Compound	Space group	System	Theory	K$_{0}$ [GPa]
NbW	Pm-3m, no. 221	-	PBEsol	249
ordered Ge$_{0.25}$Sn$_{0.75}$S$_{1.25}$Se$_{0.75}$	Pm, no. 6	-	MACE-MPA-0+D3(BJ) (machine-learned potential)	35
CeYCo$_{4}$Si$_{4}$	C2/m, no. 12	-	PET-OMat-S (machine-learned potential)	139
ScYAlN$_{3}$	P3m1, no. 156	-	r2SCAN	143
LiPb$_{2}$O$_{6}$I	Fm-3m, no. 225	-	MACE-MPA-0 (machine-learned potential)	85
In$_{6}$AsSb$_{5}$	Cm, no. 8	-	PET-MAD-S 1.6 (machine-learned potential)	45
ZrMoN2	P4/mmm	on the lattice of ZrHfN2	MACE-MPA-0 (machine-learned potential)	198
InGaAlP$_{3}$	P3m1, no. 156	-	PBEsol	78
B2 RuTi	Pm-3m	-	SevenNet-l3i5 (machine-learned potential)	241
RbBiO$_{2}$	R-3m, no. 166	-	MACE-MPA-0 (machine-learned potential)	65
Cs$_{2}$LiFeF$_{6}$	P-3m1, no. 164	-	PBE+U	26
PbGe$_{9}$	Imm2, no. 44	-	PBE	53